Computed values

Task: estimate the HSE result for Al substituting for Ga near the a-Al2O3/a-InGa3Zn2O8 interface (1.1 Å into the amorphous InGa3Zn2O8 from interface 1, at a site bonded to 4 O, Fermi level at the VBM of amorphous InGa3Zn2O8, against fcc Al and α-Ga) (remark: one site in one model; includes a wider rearrangement of the stack; not converged with the cell's size; a hybrid's energy for a metal is a doubtful reference; not checked against measurements).
Answer: formation energy of the 0 charge state -2.84 eV

Q: What does HISS give for Hf_Si near the o-phase Hf0.5Zr0.5O2(100)/amorphous SiO2 heterointerface (1.0 Å into the amorphous SiO2 from interface 2, at a site bonded to 5 O, Fermi level at the VBM of orthorhombic Hf0.5Zr0.5O2, against hcp Hf and Si) (remark: one site in one model; a hybrid's energy for a metal is a doubtful reference; not checked against measurements)?
A: The formation energy of the +2 charge state is -6.37 eV, the formation energy of the +1 charge state is -3.77 eV and the formation energy of the 0 charge state is -1.87 eV.

Task: estimate the HISS result for N_O in a-InGaZnO4 (cooling rate 270 K/ps) (O site with nearest neighbors before doping at 1.87 and 1.92 Å (Ga), 2.18 Å (In) and 2.22 Å (Zn), E_C − E_F = 0, energies referred to ½N2 and ½O2) (remark: a learned potential made the glass; not checked against measurements, and a related check on crystals missed; a single hole may be bound too weakly; one site in one model; may include the glass's own relaxation; includes a lasting rearrangement of the glass).
Answer: energy required to form the defect in charge state 0 4.41 eV

Task: estimate the HSE result for O interstitial in 2:1:1 (In:Ga:Zn) amorphous In-Ga-Zn oxide (site whose q = 0 relaxed structure is a peroxide, cation distances 2.05 Å (Ga), 2.49 Å (In) and 2.60 Å (In) for one O, 2.15 and 2.21 Å (both In) for the other, n-type limit with E_F at the CBM, ½O2 reservoir) (remark: a learned potential made the glass; not checked against measurements, and a related check on crystals missed; a single hole may be bound too weakly; one site in one model; a lower form of another sort isn't counted).
Answer: energy required to form the defect in charge state -1 0.78 eV

Task: estimate the HISS result for a near-interfacial O vacancy in the Al2O3/InAs(001) heterostructure (In-terminated substrate) (1.1 Å into the amorphous Al2O3 from interface 2, the lower cation-terminated (001) face of InAs against Al2O3, at a site bonded to 2 Al + 1 In, Fermi level at the VBM of InAs, against O2 molecules) (remark: one site in one model; not checked against measurements).
Answer: formation energy of the 0 charge state 4.98 eV

Task: estimate the r²SCAN result for interstitial O near the interface of amorphous SiO2 on amorphous InGaZnO4 (3.7 Å into the amorphous InGaZnO4 from interface 1, bonded to 1 O at charge +2, bonded to 2 Ga + 1 In at charge -2, Fermi level at the VBM of amorphous InGaZnO4, against O2 molecules) (remark: one site in one model; its depth differs with its charge; not checked against measurements).
Answer: formation energy of the -1 charge state 2.32 eV

Task: estimate the RPBE//rev-vdW-DF2 result for adsorbed CHOH on Mo(321) (cyclopentadienyl precoverage 2.4 nm⁻²) (1.67 nm² surface supercell) (remark: the same calculation in rev-vdW-DF2 missed its lab check on clean surfaces; the layer has a lower arrangement that the search missed).
Answer: formation energy relative to CH4(g), H2O(g) and H2(g) 1.84 eV

Task: estimate the HSE result for an O vacancy near the interface in Hf0.5Zr0.5O2/SiO2/Si(001) (2.2 Å into the amorphous SiO2 from interface 4, the lower (001) face of Si against SiO2, at a site bonded to 2 Si, Fermi level at the VBM of Si, against O2 molecules) (remark: one site in one model; not checked against measurements).
Answer: formation energy of the +1 charge state 5.50 eV and formation energy of the 0 charge state 5.11 eV